DFT results

Compound  Space group  Case  Method  Remark  E_ads(dissociated H2O, adjacent fragments, r2SCAN) [eV]
tetragonal TaNb2C3  I4/mmm  (001) surface  r²SCAN  on the TaC side of (001), O next to Ta, H to C  -0.64
tetragonal HfNb4C5  I4/mmm  (001) surface  r²SCAN  on (001), O next to Nb, H to C  -0.47
Ti2AgC  Pmmn  (001) surface  r²SCAN  on (001), next to Ag and Ti  -2.08
IrPt8Zn2Al  P4/mmm  (113) surface  r²SCAN  on (113), O next to Al and Ir, H to Pt  -0.87
Fe5Co9NiSi5  Imm2  (010) surface  r²SCAN  on the FeCo2Si side of (010), next to Co and Fe  -0.79
rhombohedral Zr3Au2C2  R-3m  (0001) surface  r²SCAN  on (0001), O next to Au, H to Au and Zr  0.48
orthorhombic ScTi3N4  Cmmm  (201) surface  r²SCAN  on (201), O next to Sc, H to N  -0.86
Zr13Hg6N8  P-3m1  (0001) surface  r²SCAN  on (0001), next to Hg  0.51
tetragonal Pt4Cu2ZnAl  P4/mmm  (112) surface  r²SCAN  on (112), O next to Al and Cu, H to Cu and Pt  -1.18
trigonal Ta2Au2Al2C  P-3m1  (0001) surface  r²SCAN  on (0001), next to Au  1.27
Y6Mg3O2N2Se6F2  P-1  (1-22) surface  r²SCAN  on (1−22), O next to Y, H to N  -1.89
tetragonal TaW2Pd  P4/nmm  (001) surface  r²SCAN  on (001), next to Pd  -0.46
rhombohedral Hf3Au2C2  R-3m  (0001) surface  r²SCAN  on (0001), O next to Au, H to Au and Hf  0.61
tetragonal HfNbC2  P4/nmm  (001) surface  r²SCAN  on (001), O next to Nb, H to C  -0.50
orthorhombic Ni3Sn2  -  (001) surface  r²SCAN  on (001), nearest to Ni and Sn  -0.66